DFT results

compound & system & theory & remark & cross section at the 1st of 4 maxima in the O K-edge NEXAFS spectrum [Mb] & O K-edge absorption cross section at the 2nd of 4 peaks [Mb] & σ$_{abs}$ at the 3rd of 4 O K-edge peaks [Mb] & O K-edge XAS intensity at the top of peak 4 of 4 (as a cross section) [Mb] \\
\hline
amorphous InGaZnO4 of low density (5.24 g/cm³) & O atom (neighbours Ga at 1.84 Å (which has 4 O), Ga at 1.96 Å (5 O), In at 2.11 Å (5 O); 2.43 Å from the defect) at an O vacancy (charge +2; the missing O was bonded to 1 In, 1 Ga and 1 Zn; nearest metals In at 2.5 Å, Zn at 2.7 Å, Ga at 2.8 Å, Zn at 3.0 Å and In at 3.1 Å), 1 eV broadening, energy scale calibrated to ZnO's measured peak & LAK with a full core hole on r2SCAN geometries & not checked against measurements; a learned potential made the glass & 1.11 & 0.87 & 0.40 & 0.40 \\